At the G₀W₀@r2SCAN (with r2SCAN's spin-orbit coupling added) level, MgZnO2 [Pmc2_1] shows a smallest direct bandgap in single-shot GW (G₀W₀) with spin–orbit effects of 4.70 eV and a calculated ΔE_g (direct minus fundamental, SOC-corrected G0W0) of 0.00 eV.